gas-phase dissociation TiEtCl3 → TiEtCl2 + Cl
functional: B2GP-PLYP-D3(BJ)//ωB97X-D3(BJ)
remark: not checked against measurements
bond dissociation energy at 0 K: 4.39 eV

the gas-phase dissociation TaH2F → TaH2 + F
functional: B2GP-PLYP-D3(BJ)//ωB97X-D3(BJ)
remark: not checked against measurements; a ground state's spin is unsure
bond dissociation energy at 0 K: 6.92 eV

the gas-phase dissociation LaEtCl2 → LaCl2 + C2H5
functional: B2GP-PLYP-D3(BJ)//ωB97X-D3(BJ)
remark: not checked against measurements
bond dissociation energy at 0 K: 2.65 eV

gas-phase dissociation GeEtCl2 → GeEtCl + Cl
functional: CCSD(T)//ωB97X-D3(BJ)
remark: not checked against measurements
bond dissociation energy at 0 K: 2.63 eV

gas-phase IrBr2 fragmenting into IrBr and atomic bromine
functional: B2GP-PLYP-D3(BJ)//ωB97X-D3(BJ)
remark: not checked against measurements; includes a large, rough spin-orbit shift
bond dissociation energy at 0 K: 3.39 eV

Ru–NH3 bond cleavage in gas-phase Ru(NH3)
functional: PBE0-D3(BJ)//ωB97X-D3(BJ)
remark: not checked against measurements; a ground state's spin is unsure; an atom's spin-orbit lowering may be too small
bond dissociation energy at 0 K: 0.41 eV

gas-phase RuF4 fragmenting into RuF3 and atomic fluorine
functional: ωB97M-V//ωB97X-D3(BJ)
remark: not checked against measurements
bond dissociation energy at 0 K: 3.28 eV

gas-phase MoCl5(NH2) fragmenting into MoCl4(NH2) and atomic chlorine
functional: B2GP-PLYP-D3(BJ)//ωB97X-D3(BJ)
remark: not checked against measurements
bond dissociation energy at 0 K: 1.46 eV

the gas-phase dissociation SnF(NH2)3 → Sn(NH2)3 + F
functional: CCSD(T)//ωB97X-D3(BJ)
remark: not checked against measurements
bond dissociation energy at 0 K: 5.11 eV

gas-phase SnFI fragmenting into SnF and atomic iodine
functional: r²SCAN-D4//ωB97X-D3(BJ)
remark: not checked against measurements
bond dissociation energy at 0 K: 2.86 eV

gas-phase dissociation GeMe(OMe) → Ge(OMe) + CH3
functional: CCSD(T)//ωB97X-D3(BJ)
remark: not checked against measurements
bond dissociation energy at 0 K: 2.80 eV

the gas-phase dissociation GaCl3(OMe2) → GaCl3 + Me2O
functional: ωB97M-V//ωB97X-D3(BJ)
remark: not checked against measurements
bond dissociation energy at 0 K: 1.06 eV